Within r2SCAN+rVV10, C9H9N5O (P-1) is found to have an enthalpy of formation of -0.1 eV per atom.
HfCrCo (Imma) was studied in r²SCAN, where its interband contribution to ε2 at 3 eV equals 20 and its interband contribution to ε2 at 5 eV equals 9.1.
Within r2SCAN+U, lithium cobalt hafnium oxide (Li4CoHfO6) (C2, #5) is found to have an energy above hull (E_hull) of 42 meV per atom, a ρ of 5.51 g/cm³ and a DFT+SOC formation energy of -2.339 eV per atom.
Within r2SCAN+rVV10, palladium vanadium selenide (PdVSe4) (Cm, #8) is found to have a second-order elastic constant C11 of 37.2 GPa, a second-order elastic constant C12 of 15.8 GPa, a second-order elastic constant C13 of 18.1 GPa, a second-order elastic constant C22 of 111 GPa, a second-order elastic constant C23 of 38.6 GPa and a second-order elastic constant C33 of 101 GPa.
intermetallic Sr3Mg2Au3In (Amm2, #38) was studied in r²SCAN, where its Fermi-level density of states equals 0.56 per eV per atom.
Bi2NiTeO8 (Cmmm) was studied in r2SCAN+U, where its G equals 60.3 GPa, its tensile modulus equals 160 GPa, its Poisson ratio equals 0.32, its ρ equals 7.67 g/cm³, its bulk modulus (K) equals 150 GPa and its universal anisotropy index (5G_V/GR + KV/KR − 6) equals 2.3.
rubidium sodium thallium iodide (RbNa2TlI4) (P2/m, #10) was studied in r2SCAN+rVV10, where its occupation n_4p per Rb atom equals 6.0, its VBM-referenced center of mass of the occupied Rb 4p partial DOS equals -9.99 eV, its occupation n_6s per Tl atom equals 2.0, its VBM-referenced center of mass of the occupied Tl 6s partial DOS equals -3.93 eV, its occupation n_6p per Tl atom equals 0.9 and its occupation n_5p per I atom equals 5.6.
intermetallic Ni5Cu2Zn2 (P-1, #2) was studied in r²SCAN, where its shortest Ni–Ni bond length equals 2.46 Å, its shortest Cu–Cu bond length equals 2.47 Å and its shortest Zn–Zn bond length equals 2.50 Å.
Within r2SCAN+rVV10, CaAu2GeSe2S2 (C2, #5) (remark: elastically unstable) is found to have a second-order elastic constant C46 of 4.4 GPa.
cesium lithium chloride (Cs2LiCl3) (Cmcm, #63) was studied in r2SCAN+rVV10, where its energy above hull (E_hull) equals 9 meV per atom, its cohesive energy of the solid equals 3.45 eV per atom and its ρ equals 3.42 g/cm³.
scandium zinc silicide (Sc2Zn6Si3) (P-62m, #189) was studied in r²SCAN, where its real part of the relative permittivity at 633 nm equals 14 and its ε″(633 nm) equals 30.
Pd7As2Se2 (C2/m) was studied in r²SCAN, where its occupation n_4p per Se atom equals 4.3 and its centroid of the occupied Se 4p PDOS (EF = 0) equals -4.18 eV.